Calculated properties

Within r²SCAN, AlPt₂Y (space group Pnma) is found to have a mean Bader charge (Y) of 1.81 e, a mean Bader charge (Pt) of -1.88 e and a mean Bader charge (Al) of 1.94 e.

rhombohedral trimethylindium (C₃H₉In) was studied in r²SCAN+rVV10, where its mean Bader charge (In) equals 1.28 e, its mean Bader charge (C) equals -0.44 e and its mean Bader charge (H) equals 0.01 e.

Within r²SCAN+rVV10, C₄H₁₂AgNSe₅ (space group Cc) is found to have a mean Bader charge (Ag) of 0.31 e, a mean Bader charge (C) of 0.22 e, a mean Bader charge (N) of -1.06 e, a mean Bader charge (H) of 0.08 e and a mean Bader charge (Se) of -0.21 e.

Cs₃F₆Np (space group C2/m) was studied in r²SCAN+U, where its mean Bader charge (Cs) equals 0.92 e, its mean Bader charge (Np) equals 2.31 e and its mean Bader charge (F) equals -0.84 e.

Co₄KO₁₂P₃ (space group Pnnm) was studied in r²SCAN+U, where its mean Bader charge (K) equals 0.89 e, its mean Bader charge (Co) equals 1.47 e, its mean Bader charge (P) equals 3.87 e and its mean Bader charge (O) equals -1.53 e.

BiNa₅O₁₄P₄ (space group P1̄) was studied in r²SCAN, where its mean Bader charge (Na) equals 0.90 e, its mean Bader charge (Bi) equals 2.11 e, its mean Bader charge (P) equals 3.86 e and its mean Bader charge (O) equals -1.57 e.

Within r²SCAN+rVV10, ordered Ba₃PtBr₁.₅Cl₀.₅ (space group C2/m) is found to have a mean Bader charge (Ba) of 1.24 e, a mean Bader charge (Pt) of -1.91 e, a mean Bader charge (Br) of -0.90 e and a mean Bader charge (Cl) of -0.92 e.

Within r²SCAN+rVV10, GaHPo (space group Cm) is found to have a mean Bader charge (Ga) of 0.37 e, a mean Bader charge (H) of -0.02 e and a mean Bader charge (Po) of -0.36 e.